Calculated properties

Ca2 Cu2 S1 Si2 Y1 (space group R-3m), pair: Ca Y by PET-MAD, in a cluster expansion on structures that the potential relaxed and DFT didn't (remark: not scaled to DFT) → E_ord (MLIP-CE, scaled to DFT) 40 meV atom⁻¹
Sc3Mg7N2 (scandium magnesium nitride) (space group R-3m), pair: Mg Sc by PET-MAD scaled to r2SCAN, in a cluster expansion on structures that the potential relaxed and DFT didn't → E_ord (MLIP-CE, scaled to DFT) 316 meV atom⁻¹